| Formula | Space group | System | expt. | Functional | Remark | Specific surface energy [J m⁻²] |
|---|---|---|---|---|---|---|
| Ti2NP | R-3m, #166 | (11-20) facet, 9.5 Å thick film | - | PET-OMAD-S (machine-learned potential) | - | 1.86 |
| Zn3Hg2MgO6 | C2, #5 | (100) facet, 15.2 Å thick film | - | GGA-PBEsol | - | 0.64 |
| SnGe4C | P3m1, #156 | (11-20) facet, 3.9 Å thick film | - | GGA-PBE | - | 0.30 |
| AlGaN2 | P3m1, #156 | (11-20) facet, 6.3 Å thick film | - | PBE+D3 | doubtful: it includes the strain energy of another functional's geometry | 2.24 |
| Ni3Co2Fe5 | P2/m, #10 | (110) facet, 6.4 Å thick film | - | GGA-PBEsol | - | 2.86 |
| MoHfCN | P3m1, #156 | (11-20) facet, 9.0 Å thick film | - | GGA-PBEsol | doubtful: it includes the strain energy of another functional's geometry | 2.87 |
| B1 NaF | - | (001) facet, 13.9 Å thick film | - | revPBE+D3(BJ) | - | 0.60 |
| PtBaGe | P2_13, #198 | (001) facet, 10.3 Å thick film | - | SCAN | doubtful: it includes the strain energy of another functional's geometry | 0.99 |
| MgHg2STe2 | P3m1 | (11-20) surface, 4.5 Å film | - | PET-OMAD-S (machine-learned potential) | - | 0.17 |
| NiPdSi2 | P2_1, #4 | (001) facet, 9.3 Å thick film | - | GGA-PBE | doubtful: it includes the strain energy of another functional's geometry | 0.59 |
| Ga2Al2SiO8 | C2/m | (001) surface, 7.5 Å film | - | GGA-PBEsol | doubtful: it includes the strain energy of another functional's geometry | 1.85 |
| Al2PAs | P3m1 | (11-20) surface, 9.9 Å film | - | PBE+D3(BJ) | doubtful: it includes the strain energy of another functional's geometry | 0.94 |
| GaTaO4 | Pmc21 | (010) surface, 15.0 Å film | - | SevenNet-0 (machine-learned potential) | - | 0.31 |
| zinc-blende FeN | F-43m | (110) surface, 16.2 Å film | - | r²SCAN | doubtful | 1.79 |
| orthorhombic MgSiN2 | Pna2_1, #33 | (100) facet, 5.3 Å thick film | - | PET-OMat-S+D3(BJ) (machine-learned potential) | - | 2.16 |
| Co2CaAs2 | I4/mmm, #139 | (100) facet, 6.0 Å thick film | - | GGA-PBE | - | 1.15 |
| La4N2Se3 | Pnnm, #58 | (100) facet, 10.8 Å thick film | - | MACE-MPA-0 (machine-learned potential) | - | 0.79 |
| InScYN3 | P3m1, #156 | (11-20) facet, 6.7 Å thick film | - | r²SCAN | - | 2.08 |
| wurtzite CdS | P6_3mc, #186 | (11-20) facet, 8.4 Å thick film | - | GGA-PBE | - | 0.31 |
| akimotoite (MgSiO3) | R-3, #148 | (10-11) facet, 15.6 Å thick film | - | PET-MAD-S 1.6+D3(BJ) (machine-learned potential) | - | 2.16 |
| roquesite (InCuS2) | - | (110) facet, 5.9 Å thick film | - | GGA-PBE | - | 0.40 |
| Sc5YN6 | Cmmm, #65 | (010) facet, 13.6 Å thick film | - | PET-MAD-S 1.6 (machine-learned potential) | - | 1.60 |
| CuPt2Co | Pmmm, #47 | (110) facet, 8.6 Å thick film | - | r²SCAN | doubtful: it includes the strain energy of another functional's geometry | 1.72 |
| NiCoSi4 | P4/mmm, #123 | (101) facet, 12.3 Å thick film | - | WC | doubtful: it includes the strain energy of another functional's geometry | 1.60 |
| YNiC2 | Amm2 | (010) surface, 6.7 Å film | - | r²SCAN | - | 2.31 |
| YN | Fm-3m, #225 | (001) facet, 7.2 Å thick film | - | GGA-PBE | doubtful: it includes the strain energy of another functional's geometry | 0.93 |
| Nb3TaO8 | Cmmm, #65 | (100) facet, 10.4 Å thick film | - | MACE-MPA-0 (machine-learned potential) | - | 0.95 |
| AlSc2N3 | P-3m1, #164 | (10-10) facet, 10.8 Å thick film | - | GGA-PBEsol | doubtful: it includes the strain energy of another functional's geometry | 3.14 |
| rock-salt NbC | - | (001) facet, 6.7 Å thick film | NbC (Fm-3m): mean surface energy = 2.35 J/m² | PET-MAD-S 1.6 (machine-learned potential) | - | 1.50 |
| Zn3SO2 | Cmc2_1, #36 | (110) facet, 5.1 Å thick film | - | r²SCAN | - | 0.71 |
| Al2CTe | R3m | (11-20) surface, 11.0 Å film | - | r2SCAN+D3(BJ) | doubtful: it includes the strain energy of another functional's geometry | 0.55 |
| BiNi2Y2Sb | R3m, #160 | (11-20) facet, 8.9 Å thick film | - | GGA-PBEsol | - | 1.35 |